With HSE06, we obtain for monoclinic CsAsP2Se7 (space group C2) a calculated least direct gap of 2.30 eV and a calculated band gap with spin-orbit coupling of 1.96 eV.
Calculations on KCd2Zn2P3 (space group R-3m) with r2SCAN yield a field gradient Vzz (Zn) of -5.37 ×10²¹ V/m², a field gradient's asymmetry (Zn) of 0.00, a quadrupole coupling size (Zn) of 15.8 MHz and a highest NQR line (Zn) of 4.75 MHz.
With r2SCAN, we obtain for orthorhombic TaW2Si6 (space group C222) an interband ε2 (3 eV) of 21 and an interband ε2 (5 eV) of 23.
Calculations on YVPd6 (space group P4/mmm) with r2SCAN yield a states at the Fermi level per eV per atom of its element (Y 4d) of 0.17, a states at the Fermi level per eV per atom of its element (V 3d) of 1.54 and a states at the Fermi level per eV per atom of its element (Pd 4d) of 0.19.
Calculations on C10H6AgNO2 (space group C2/c) with r2SCAN+rVV10 yield a formation energy of -0.15 eV per atom.
With r2SCAN, we obtain for tetragonal Lu2Ti2O5Se2 (space group I4/mmm) an electrons per atom (filled shells, O 2p) of 4.9, a band centre from the valence band top (filled shells, O 2p) of -4.84 eV, an electrons per atom (filled shells, Se 4p) of 4.6 and a band centre from the valence band top (filled shells, Se 4p) of -1.81 eV.
Calculations on orthorhombic KAuPuS3 (space group Cmcm) with r2SCAN+rVV10 yield a hole mass (along c) of 0.64 m_e and a hole mass (along a) of 3.1 m_e.
With r2SCAN+U, we obtain for rhombohedral NaSc2UO6 (space group R3) a volume of 13.0 Å³ per atom.
Calculations on WPt2 (space group I4/mmm) with r2SCAN yield an interband ε2 (3 eV) of 15 and an interband ε2 (5 eV) of 11.
Calculations on Cs2CuCmCl6 (space group Fm-3m) with HSE06 yield a calculated least direct gap of 4.28 eV and a calculated band gap with spin-orbit coupling of 4.09 eV.
Calculations on trigonal BiFeSbO6 (space group P312) with r2SCAN+U yield a resistivity times mean free path along worst axis of 58.4 ×10⁻¹⁶ Ω m² and a spin polarisation of current of 26 %.
Calculations on monoclinic Co2PdSe6 (space group C2/m) with r2SCAN+rVV10 yield a plasma frequency of 2.94 eV, a rms Fermi velocity of 4.49 ×10⁵ m/s, a resistivity times mean free path of 27.2 ×10⁻¹⁶ Ω m², a lowest plasma frequency of 1.73 eV, a highest plasma frequency of 3.78 eV and a resistivity times mean free path along best axis of 16.9 ×10⁻¹⁶ Ω m².